Computed values

1. the reaction cyclo[CH2CH2CH2CHCHCH]* → chd* + H* on Rh(111), chd: 1,3-cyclohexadiene: optB88-vdW//rev-vdW-DF2 (remark: not checked against measurements) reaction energy (each species adsorbed separately) -0.15 eV
2. Si27C18O45H54 supercell representing low-k OSG (SiCOH) with 2 terminal methyls per 3 Si, reaction Si-CH3 + H2 → Si-H + CH4 of one molecule with one Si-CH3 bond, 1.84 Å bond selected for a low-energy activated complex, first shell of 3 O and 1 C for the attacked Si, 3 H and 1 Si for the leaving C, Si–C–neighbor angles 110°, 111°, 112°: PBE0-D3(BJ) on r²SCAN+rVV10 geometries (remark: the same calculation in r2SCAN+rVV10 missed its lab check on reaction energies; the glass is a bond-switching model) reaction energy (from the free gas and the empty glass, with the by-product removed to the gas, negative if favourable) 0.01 eV
3. amorphous Si3N4 surface with 4.3 NH2 nm⁻² and 4.3 NH nm⁻², reaction [C2H3O2]* + Ru(chd)(CO)3 → [C2H3O2]Ru(chd)(CO)2* + CO (Ru(chd)(CO)3 = tricarbonyl(1,3-cyclohexadiene)ruthenium) at a full inhibitor layer of acetic acid (bound by AcOH + NH2* → C2H3O2* + NH3; 4.3 per nm²), less one molecule per cell,, lateral cell area: 1.16 nm²: r²SCAN+rVV10 (remark: not checked against measurements; its edge-sharing tetrahedra may be unusually reactive; one patch of a glass that a learned potential made; the slab has a lower form) reaction energy (from the separated reactants to the adsorbed products) 0.71 eV
4. cleavage of hydrogen from surface-bound SiHBr, with SiBr and H both staying adsorbed, on C54-TiSi2(111) terminated by silicon: optB88-vdW//rev-vdW-DF2 (remark: not checked against measurements) reaction energy (each species adsorbed separately) 0.13 eV
5. reaction Ru(EtCp)2* + O* → Ru(cyclo[C(CH2CH2)CHCHCHCH])(EtCp)* + OH* on Ru(10-11): optB88-vdW//rev-vdW-DF2 (remark: this method puts whole depositions too far uphill) reaction energy (each species adsorbed separately) -1.80 eV
6. MoN(CO)* dissociation into MoN* and CO* on Mo(110): r²SCAN+rVV10//rev-vdW-DF2 (remark: this method puts whole depositions too far uphill) reaction energy (each species adsorbed separately) 0.63 eV
7. surface dissociation step CH2CHCHCH2* + * → CH2CHCHCH* + H* on N/Ti-terminated TiN(100): r²SCAN+rVV10//rev-vdW-DF2 (remark: not checked against measurements) reaction energy (each species adsorbed separately) 1.54 eV
8. the reaction AlH3* → AlH2* + H* on Al-terminated θ-CuAl2(001): rev-vdW-DF2 (remark: this method puts whole depositions too far uphill) reaction energy (each species adsorbed separately) 0.17 eV
9. the reaction Ir(MeCp)(chd)* + O* → Ir(cyclo[C(CH2)CHCHCHCH])(chd)* + OH* on Ir(211), chd: 1,3-cyclohexadiene: r²SCAN+rVV10//rev-vdW-DF2 (remark: this method puts whole depositions too far uphill; a pose with a barely broken bond is lower) reaction energy (each species adsorbed separately) -1.05 eV
10. clean (110) surface of tungsten, reaction Ru(tmm)(CO)3 → C7H5O3Ru* + H* (by C-H scission; Ru(tmm)(CO)3 = tricarbonyl(trimethylenemethane)ruthenium), lateral cell area: 1.13 nm²: rev-vdW-DF2//r²SCAN+rVV10 (remark: not checked against measurements) reaction energy (from the separated reactants to the adsorbed products) -5.94 eV
11. the reaction MoO2I2* → MoOI2* + O* on Si-terminated Mo5Si3(110): RPBE//rev-vdW-DF2 (remark: this method puts whole depositions too far uphill) reaction energy (each species adsorbed separately) -0.91 eV
12. model native oxide of Cu: Cu2O(100), bridging OH coverage 5.6 per nm², reaction O-H* + HfCp(OMe)3 → O-Hf(OMe)3* + CpH (HfCp(OMe)3 = (cyclopentadienyl)trimethoxohafnium), lateral cell area: 1.43 nm²: optB88-vdW//r²SCAN+rVV10 (remark: not checked against measurements) reaction energy (from the separated reactants to the adsorbed products) -1.37 eV, reaction energy (from the separated reactants to the separated products) -0.87 eV, desorption energy of the gaseous product 0.50 eV
13. the reaction AlH2Cl* → AlHCl* + H* on Al-terminated γ-TiAl(110): r²SCAN+rVV10//rev-vdW-DF2 (remark: this method puts whole depositions too far uphill; a bond is so stretched that an adsorbate may be little more than its pieces; the slab's lower magnetic state isn't used) reaction energy (each species adsorbed separately) -0.32 eV
14. otherwise unpassivated Si(001)-(2×1) with Ge in the topmost layer, reaction GeH3* → GeH2* + H* (decomposition of an adsorbed fragment; the group's H moves to a surface Ge atom that is three or more bonds from its site, and its Ge atom bonds to a surface Ge atom that is two bonds from its site) at the two atoms of one dimer (Ge-GeH3 and Ge-H), 2.36 nm² slab cell: RPBE//r²SCAN+rVV10 (remark: not checked against measurements) reaction energy (to the product, at the best site found) -0.23 eV
15. bare Cu(111), reaction SiPh(OMe)3 → C9H13O3Si* + H* (by C-H scission; SiPh(OMe)3 = trimethoxy(phenyl)silane), 1.48 nm² cell: RPBE//r²SCAN+rVV10 (remark: not checked against measurements) reaction energy (from the separated reactants to the adsorbed products) 2.22 eV
16. amorphous WO3 with 4.1 OH/nm² (model of the native oxide on W), reaction [C2H3O2]* + Hf(NMe2)4 → NMe2* + [C2H3O2]Hf(NMe2)3 (Hf(NMe2)4 = tetrakis(dimethylamido)hafnium) at a full inhibitor layer of acetic acid (bound by AcOH + OH* → C2H3O2* + H2O; 3.4 per nm²), less one molecule per cell,, lateral cell area: 1.46 nm²: rev-vdW-DF2//r²SCAN+rVV10 (remark: not checked against measurements; may be too low, as electrons probably enter the slab's coarsely sampled conduction band; one patch of a glass that a learned potential made) reaction energy (from the separated reactants to the adsorbed products) -1.46 eV, reaction energy (from the separated reactants to the separated products) -1.07 eV
17. elementary reaction SiF4* → SiF3* + F* on Si-terminated MoSi2(112) (tetragonal phase) at a preadsorbed Si coverage of 7.3 nm⁻², simulation cell of 1.24 nm² in the surface plane: RPBE//rev-vdW-DF2 (remark: not checked against measurements; the surface itself rearranges; the layer rearranges into a lower form than its reference; the search may have missed a lower arrangement of the layer) reaction energy (each species adsorbed separately) -0.50 eV
18. amorphous HfO2 with 6.7 OH per nm², reaction Hacac → acac* + H* (by O-H scission; Hacac = acetylacetone (enol)), 1.19 nm² cell: optB88-vdW//r²SCAN+rVV10 (remark: not checked against measurements; one patch of a glass that a learned potential made) reaction energy (from the separated reactants to the adsorbed products) -1.29 eV
19. NH3* + Cl* → NH2* + HCl* on the Si-terminated PtSi(011) surface (b < a < c): RPBE//rev-vdW-DF2 (remark: not checked against measurements) reaction energy (each species adsorbed separately) 1.28 eV
20. a-HfAl2O5, reaction Hf-O + H2O → Hf-OH + H-O of one molecule with one Hf-O bond, at one 3.89 Å bond picked for a low transition state and for a low product, with the attacked Hf bonded to 6 O, and the leaving O to 1 Al and 2 Hf at angles of 64°, 67° and 134° to the bond: r²SCAN on r²SCAN+rVV10 geometries (remark: the same calculation in r2SCAN+rVV10 missed its lab check on reaction energies; a learned potential made the glass; other bonds change too; the search is unsure in glasses with a metal; the molecule falls apart with next to no barrier; the attacked bond doesn't fully break; counted from a lower form of the glass) reaction energy (from the free gas and the empty glass, negative if favourable) -1.20 eV
21. Ta(cyclo[CCHCHCHCH])* → Ta* + cyclo[CCHCHCHCH]* on Si-terminated TaSi2(10-12): rev-vdW-DF2 (remark: this method puts whole depositions too far uphill) reaction energy (each species adsorbed separately) 2.03 eV
22. OH-terminated amorphous Al2O3 (7.2 OH nm⁻²), reaction OH* + PhCOOH → C7H5O2* + H2O (PhCOOH = benzoic acid), lateral cell area: 1.11 nm²: optB88-vdW//r²SCAN+rVV10 (remark: not checked against measurements; one patch of a glass that a learned potential made; the slab has a lower form) reaction energy (from the separated reactants to the adsorbed products) -1.27 eV
23. step Ta(CH3)4Cl* + H* → Ta(CH3)3Cl* + CH4* on Al3Ta(110) with Al termination: RPBE//rev-vdW-DF2 (remark: this method puts whole depositions too far uphill) reaction energy (each species adsorbed separately) -1.84 eV
24. the reaction Al(acac)I2* → Al(acac)I* + I* on Al/Ni-terminated NiAl(110), acac: acetylacetonate: RPBE//rev-vdW-DF2 (remark: this method puts whole depositions too far uphill) reaction energy (each species adsorbed separately) -1.75 eV
25. elementary step *CH2CH → *CH2C + *H over Sc/Si-terminated ScSi(010) (lattice parameters ordered c < a < b): RPBE//rev-vdW-DF2 (remark: not checked against measurements) reaction energy (each species adsorbed separately) 0.31 eV
26. OH-terminated amorphous SiO2 (4.1 OH nm⁻²), reaction [C4H10O3P]* + Mo(CO)6 → [C4H10O3P]Mo(CO)5* + CO at a full inhibitor layer of butylphosphonic acid (bound by BuPO3H2 + OH* → PC4H10O3* + H2O; 3.4 per nm²), lateral cell area: 1.45 nm²: optB88-vdW//r²SCAN+rVV10 (remark: not checked against measurements; one patch of a glass that a learned potential made; the separated products may be too high; the slab has a lower form) reaction energy (from the separated reactants to the separated products) 0.33 eV
27. reaction HCN* → CH* + N* on Si-terminated ZrSi2(021) (axes c < a < b): r²SCAN+rVV10//rev-vdW-DF2 (remark: not checked against measurements) reaction energy (each species adsorbed separately) -1.20 eV
28. OH-terminated amorphous TiO2 (4.1 OH nm⁻²), reaction O-[C4H12NSi]* + MoCl5 → O-MoCl4* + [C4H12NSi]Cl* at a full inhibitor layer of bis(dimethylamino)dimethylsilane (bound by SiMe2(NMe2)2 + H* → SiC4H12N* + C2H7N; 2.0 per nm²), less one molecule per cell,, lateral cell area: 1.46 nm²: r²SCAN+rVV10 (remark: not checked against measurements; one patch of a glass that a learned potential made) reaction energy (from the separated reactants to the adsorbed products) -0.90 eV
29. reaction Ta(N(CH3)2)3N* → Ta(N(CH3)2)2N* + N(CH3)2* on N-terminated ε-TaN(10-11): r²SCAN+rVV10//rev-vdW-DF2 (remark: this method puts whole depositions too far uphill) reaction energy (each species adsorbed separately) -1.12 eV
30. iodine transfer from adsorbed SiI3OC(CH3)(CHC(CH3)(O)) to the Ru/Si-terminated (110) surface of CsCl-structured RuSi (forming SiI2OC(CH3)(CHC(CH3)(O))* + I*): optB88-vdW//rev-vdW-DF2 (remark: not checked against measurements; a lower, chelated state may have been missed) reaction energy (each species adsorbed separately) -1.72 eV
31. AlN(0001) slab in which three of every four top aluminum atoms carry NH2 and the fourth carries NH3, reaction AcOH → C2H3O2* + H* (AcOH = acetic acid), lateral cell area: 1.00 nm²: ωB97M-V//r²SCAN+rVV10 (remark: not checked against measurements; the polar slab has an unscreened field) reaction energy (from the separated reactants to the adsorbed products) -0.75 eV
32. cyclo[CH2CH2CH2CH2CHCH](a) → cyclo[CH2CH2CH2CHCHCH](a) + H(a) step on a Mo3Si(110) slab with Si termination: optB88-vdW//rev-vdW-DF2 (remark: not checked against measurements) reaction energy (each species adsorbed separately) 0.03 eV